| Compound | Case | Method | Remark | Slab energy in excess of the bulk crystal divided by the total area of both surfaces [J/m²] | ΔE_tot w.r.t. the bulk P21/c phase [meV per cation] |
|---|---|---|---|---|---|
| a free-standing (011) film of 16 cation layers cut from polar orthorhombic (Pca21) Hf0.5Zr0.5O2 | polar axis c, Hf and Zr in alternate planes, bare | PBEsol on r²SCAN+rVV10 geometries | not checked against measurements; unsure, as the film's gap is nearly or fully closed in r2SCAN+rVV10; includes the effect of the field from its faces' net charge; it may have no barrier to the lower form; only metastable | 1.915 | 335.2 |